Computed values

SevenNet-l3i5 (machine-learned potential) gives Ge replacing Si in Ti3C2Si (P6_3/mmc) (1/8 substitution) a substitution energy of -0.10 eV.

PBEsol gives Cd replacing Al in GaAlNAs (P3m1) (-1% biaxial strain in the (0001) plane (indexed on the ordered cell), 1 in 9) a D(E) averaged from about 0.4 eV below to about 0.4 eV above E_F of 0.172 states/eV per atom.

HSEsol predicts that Sc replacing Al (site 3 of 3) in ordered Al0.5Ga0.5N (P3m1) (1/12 substitution) has a theoretical max. energy gap near E_F of 3.941 eV and a theoretical E_LUMO − E_HOMO of 3.941 eV.

LDA predicts that the (100) surface of PbSn4Se5 (I4/mmm) (4.2 Å film) has a theoretical lowest direct bandgap of 1.272 eV.

PET-OMat-S (machine-learned potential) gives a neutral Au monovacancy in K3AuGe4 (Pmmn) (32 atoms per supercell, pure elements as reference) a formation enthalpy of 1.16 eV.

PBEsol predicts that the (010) surface of ZrTiGe2 (Amm2) (7.7 Å film) has a WF of 3.81 eV.

HSE06 gives SnSSe (C2/m) a theoretical lowest direct bandgap of 1.729 eV.

HSEsol predicts that Ti replacing Y in NaYF4 (R-3m) (1/4 substitution) has a theoretical max. energy gap near E_F of 3.890 eV, a theoretical E_LUMO − E_HOMO of 2.454 eV, a net spin magnetisation per cell of 1 μB and a highest spin moment of any atom of 0.914 μB.

LDA gives a (10-10) film of MnPdGe (about 10 Å thick, with Pt for the outermost Pd) a D(E) averaged from about 0.2 eV below to about 0.2 eV above E_F of 0.563 states/eV per atom, a spin polarisation in the vicinity of the Fermi level of -34.77 % and a highest spin moment of any atom of 3.413 μB.

PBE predicts that the (311) facet of cubic SrF2 (Fm-3m) (10.4 Å thick film) has a conduction band minimum below the vacuum level of 1.51 eV.

vdW-DF predicts that Ni replacing Zn (site 1 of 2) in ordered Mg0.25Zn0.75O (I-42m) (1/12 substitution) (remark: doubtful: it includes the strain energy of another functional's geometry) has a substitution energy of 2.46 eV.

PBEsol gives a neutral Sb antisite on the Ga site in GaBAsSb (R3m) (28 atoms per supercell, pure elements as reference) a formation enthalpy of 2.65 eV.

r2SCAN predicts that Te replacing Se in rock-salt CaSe (Fm-3m) (1/16 substitution) has a lattice parameter along the a axis of 5.974 Å, a ⟨d_NN⟩ (dopant site, 6-fold coordination) of 3.072 Å and a relative change in volume per atom of 1.554 %.

PW91 gives Al3As2Sb (P3m1) a theoretical max. energy gap near E_F of 0.675 eV and a theoretical E_LUMO − E_HOMO of 0.675 eV.

r2SCAN gives ordered Sc0.75In0.25N (I4/mmm) a theoretical max. energy gap near E_F of 0.974 eV and a theoretical E_LUMO − E_HOMO of 0.974 eV.

PBE predicts that an atomically thin sheet of ordered InSe0.5S0.5 (remark: doubtful) has a conduction band minimum below the vacuum level of 4.70 eV.